Computed values

crystal	space group	functional	theoretical band gap [eV]
LaLuH2O2S2	Pm	r2SCAN0	4.71
Au2 Ba1 Sn1 Sr1	Cm, #8	DFT (PBEsol)	0.00